Calculations on a Zn atom (neighbours O at 1.85, 1.90, 2.03 and 2.31 Å; nearest metal Zn at 2.82 Å; 2.3 Å from the defect) at an O vacancy (charge +2; the missing O was bonded to 1 Ga and 2 Zn; nearest metals Zn at 2.3 Å, Zn at 2.6 Å, Ga at 2.9 Å, Zn at 3.1 Å and Zn at 3.1 Å) in gallium zinc oxide (amorphous, 1 Ga per 2 Zn) with DFT-r2SCAN (remark: not checked against measurements; a learned potential made the glass; without the cell's charged background, about 0.2 eV higher per unit of positive charge; with the core hole its sign may differ) yield an initial-state chemical shift of the Zn 1s binding energy from its mean in the defect-free film of 0.54 eV and a Zn 1s BE shift (initial state only, same atom, defective minus pristine) of 0.81 eV.
With DFT-r2SCAN, we obtain for a Zn atom (bonded to 4 O; 3.21 Å from the defect) at interstitial H (charge -1; as H on metal; nearest metals Ga at 1.6 Å, Zn at 1.8 Å, Ga at 2.9 Å, Ga at 3.2 Å and Zn at 3.2 Å) in gallium zinc oxide (amorphous, 2 Ga per 1 Zn) (remark: not checked against measurements; a learned potential made the glass; usually not the lowest form at this charge; without the cell's charged background, about 0.2 eV higher per unit of positive charge; with the core hole its sign may differ) an initial-state chemical shift of the Zn 1s binding energy from its mean in the defect-free film of 0.15 eV and a Zn 1s BE shift (initial state only, same atom, defective minus pristine) of 0.05 eV.